Calculated properties

Within DFT-r2SCAN, orthorhombic Co2C (under +3.6% of biaxial strain in the (001) plane) (remark: doubtful) is found to have a density of states within about 0.4 eV of the Fermi level of 0.999 states/eV per atom.
Within DFT-PBEsol, neutral interstitial silicon in tetragonal LaPt2Si2 (I4/mmm) (25-atom cell) is found to have a density of states within about 0.4 eV of the Fermi level of 0.543 states/eV per atom.
Within PBEsol+SOC, tetragonal ZrGa3 (I4/mmm) is found to have a density of states within about 0.4 eV of the Fermi level of 0.296 states/eV per atom.
A neutral Ti-on-W antisite in TiWCu (P3m1) (27-atom cell) was studied in DFT-PBEsol, where its density of states within about 0.4 eV of the Fermi level equals 1.139 states/eV per atom.
Silver incorporated on the rhodium sublattice in tetragonal Ti2Rh (I4/mcm) (12.5% Ag) was studied in DFT (LDA), where its density of states within about 0.4 eV of the Fermi level equals 1.543 states/eV per atom.
Within PBE+D3(BJ), TaMoS4 (C2/m) (remark: doubtful) is found to have a density of states within about 0.4 eV of the Fermi level of 0.426 states/eV per atom.
Within DFT-PBE, trigonal GeSiCSn (P3m1) is found to have a density of states within about 0.4 eV of the Fermi level of 0.088 states/eV per atom.
A neutral niobium vacancy in orthorhombic TaNb2CN2 (Immm) (30-atom cell) was studied in DFT-PBEsol, where its density of states within about 0.4 eV of the Fermi level equals 0.364 states/eV per atom.
A 2D slab of ZrTe2 was studied in DFT (LDA), where its density of states within about 0.4 eV of the Fermi level equals 0.320 states/eV per atom.
Within DFT-PBEsol, orthorhombic PtNiGe2 (Pmn2_1) is found to have a density of states within about 0.4 eV of the Fermi level of 0.326 states/eV per atom.
Within DFT-PBE, Zr substituting for W (site 2 of 3) in W3MoB8 (P3m1) (16.7% Zr) (remark: doubtful: the average over energy may be far from the value at the Fermi level itself, and can even change the other way) is found to have a density of states within about 0.4 eV of the Fermi level of 0.262 states/eV per atom.
Within PBE+D3(BJ), zirconium incorporated on the hafnium sublattice in trigonal HfTaTe4 (P-3m1) (1 in 4) is found to have a density of states within about 0.4 eV of the Fermi level of 0.463 states/eV per atom.
Within DFT (LDA), orthorhombic NbWCN (Pmm2) is found to have a density of states within about 0.4 eV of the Fermi level of 0.130 states/eV per atom.
Bismuth incorporated on the tellurium sublattice (site 1 of 4) in monoclinic Pt3Se2Te4 (Cm) (8.33% Bi) was studied in DFT-PBEsol, where its density of states within about 0.4 eV of the Fermi level equals 0.344 states/eV per atom.
Lead incorporated on the indium sublattice in orthorhombic CaIn2 (Cmcm) (under +1% of biaxial strain in the (10-10) plane, 25% Pb) was studied in vdW-DF-C09, where its density of states within about 0.4 eV of the Fermi level equals 0.400 states/eV per atom.
A neutral Al vacancy (11-fold site) in delta-Al3Ni2 (P-3m1) (30-atom cell) was studied in SCAN, where its density of states within about 0.4 eV of the Fermi level equals 0.357 states/eV per atom.
Within DFT-r2SCAN, hexagonal NbMoSe2Te2 (P-6m2) (remark: doubtful) is found to have a density of states within about 0.4 eV of the Fermi level of 0.476 states/eV per atom.
W4GeSi7 (Amm2) was studied in DFT-PBEsol, where its density of states within about 0.4 eV of the Fermi level equals 0.160 states/eV per atom.
Within DFT (LDA), a neutral silicon vacancy (site 1 of 3) in orthorhombic Nb3WSi8 (Immm) (36-atom cell) is found to have a density of states within about 0.4 eV of the Fermi level of 0.377 states/eV per atom.
A neutral hydrogen interstitial in trigonal Si2CGe (P3m1) (36-atom cell) was studied in DFT-PBE, where its density of states within about 0.4 eV of the Fermi level equals 0.184 states/eV per atom.
Ti2CSn MAX phase (P6_3/mmc) was studied in DFT-PBE, where its density of states within about 0.4 eV of the Fermi level equals 0.507 states/eV per atom.
Pd substituting for Cu (site 1 of 2) in Cu3SbSe4 (I-42m) (1 in 12) was studied in DFT-PBE, where its density of states within about 0.4 eV of the Fermi level equals 0.517 states/eV per atom.
Nb substituting for Mo in ReMoO6 (P4mm) (1 in 4) was studied in DFT-PBEsol, where its density of states within about 0.4 eV of the Fermi level equals 0.155 states/eV per atom.
lautite (CuAsS) (Pnma) was studied in PBE+D3(BJ), where its density of states within about 0.4 eV of the Fermi level equals 0.106 states/eV per atom.
trigonal VNbSe2S2 (P3m1) was studied in vdW-DF-cx, where its density of states within about 0.4 eV of the Fermi level equals 0.603 states/eV per atom, its spin polarisation near the Fermi level equals 14.87 % and its largest spin moment on one atom equals 0.806 μB.
FeSi-type AlPt was studied in DFT-r2SCAN (remark: doubtful), where its density of states within about 0.4 eV of the Fermi level equals 0.156 states/eV per atom.
A neutral tungsten vacancy in trigonal NbWSe2S2 (P3m1) (24-atom cell) was studied in PBE+D3(BJ), where its density of states within about 0.4 eV of the Fermi level equals 0.657 states/eV per atom.
A neutral Tc vacancy in ThTc2Si2 (I4/mmm) (under +1.6% of biaxial strain in the (001) plane (on the ordered crystal's own axes), 25-atom cell) was studied in DFT-r2SCAN, where its density of states within about 0.4 eV of the Fermi level equals 0.792 states/eV per atom.
Bismuth incorporated on the niobium sublattice (site 1 of 2) in hexagonal ordered Ta0.2Nb0.8N (P-6m2) (8.33% Bi) was studied in DFT-PBEsol, where its density of states within about 0.4 eV of the Fermi level equals 0.200 states/eV per atom.
A neutral molybdenum vacancy (site 1 of 2) in trigonal VMo3N4 (P-3m1) (32-atom cell) was studied in DFT-PBEsol, where its density of states within about 0.4 eV of the Fermi level equals 0.447 states/eV per atom.
Within DFT-PBE, hexagonal MoSiC2 (P6_3mc) (remark: doubtful: the average over energy may be far from the value at the Fermi level itself, and can even change the other way) is found to have a density of states within about 0.4 eV of the Fermi level of 0.511 states/eV per atom.
Within DFT-PBEsol, zirconium incorporated on the titanium sublattice in tetragonal Ta2TiC3 (I4/mmm) (1 in 5) is found to have a density of states within about 0.4 eV of the Fermi level of 0.305 states/eV per atom.